First-principles data

Within r²SCAN+U, InVMo2O8 (space group #164) is found to have a total magnetic moment per atom of 0.0 μB/atom.

Ni3Pt4Zn2 (space group C2/m) was studied in DFT-r2SCAN, where its total magnetic moment per atom equals 0.3 μB/atom.